[DFT (r2SCAN)] Hf-Nb-Ga compound Hf₂Nb₂Ga (#139): E_form = -0.24 eV/atom